Calculated properties

[r²SCAN+D3(BJ)] Hf2TiSeS5 (P1): S–neighbour distance averaged over the 3 closest atoms = 2.501 Å
[HSE] Rb3Cr3TeS5 (Cm, monoclinic): S–neighbour distance averaged over the 3 closest atoms = 2.478 Å, Te–neighbour distance averaged over the 3 closest atoms = 2.715 Å
[r²SCAN+rVV10] W4SeS3Te4 (Pm): S–neighbour distance averaged over the 3 closest atoms = 2.431 Å, Se–neighbour distance averaged over the 3 closest atoms = 2.549 Å
[r²SCAN+D3(BJ)] W3MoS4O4 (Pm, monoclinic): S–neighbour distance averaged over the 3 closest atoms = 2.399 Å, O–neighbour distance averaged over the 3 closest atoms = 2.049 Å
[r²SCAN+rVV10] Ge2PtSe5S (Cm, monoclinic): S–neighbour distance averaged over the 3 closest atoms = 2.406 Å, Se–neighbour distance averaged over the 3 closest atoms = 2.536 Å
[r²SCAN] Ga2SeS2 (Imm2) (remark: doubtful: two programs disagree under PBEsol): S–neighbour distance averaged over the 3 closest atoms = 2.330 Å
[r²SCAN] MgIn2SeSTe2 (P1, triclinic): S–neighbour distance averaged over the 3 closest atoms = 2.499 Å
[r²SCAN+D3(BJ)] Hf2TiSe5S (Cm, monoclinic): S–neighbour distance averaged over the 3 closest atoms = 2.471 Å, Se–neighbour distance averaged over the 3 closest atoms = 2.636 Å